Calculated properties

According to SCAN+rVV10, a (100)-oriented CaTiF₆ surface (space group C2/m) (film 12.3 angstroms in thickness) has a valence band maximum below the vacuum level of 9.70 eV. At the HSE06 level, the (110) surface of wolframite-type FeMoO4 (space group P2/c) (7.1 Å film) shows a valence band maximum below the vacuum level of 5.99 eV. According to AM05, a (010)-oriented CsMgTlTe₂ surface (space group C2/m) (film 9.4 angstroms in thickness) has a valence band maximum below the vacuum level of 4.02 eV. At the LDA level, a (010)-oriented Cu₂CdGeS₃Se surface (space group Cm) (film 3.9 angstroms in thickness) shows a valence band maximum below the vacuum level of 5.85 eV. At the HSE06 level, a (010)-oriented ordered Mg₀.₅Cd₀.₅S surface (space group Pmc2₁) (film 7.0 angstroms in thickness) shows a valence band maximum below the vacuum level of 7.02 eV. According to HISS, a (010)-oriented Mn₂ZrWO₈ surface (space group Cmmm) (film 10.5 angstroms in thickness) (remark: not the ground state) has a valence band maximum below the vacuum level of 8.36 eV. At the HISS level, a (112̄0)-oriented La₂CoAlO₆ surface (space group R3̄) (film 10.7 angstroms in thickness) shows a valence band maximum below the vacuum level of 7.56 eV. According to HSE12s, a (101̄0)-oriented NiRhF₆ surface (space group R3̄) (film 5.7 angstroms in thickness) (remark: doubtful: this k-mesh is coarse for a metal) has a valence band maximum below the vacuum level of 10.47 eV.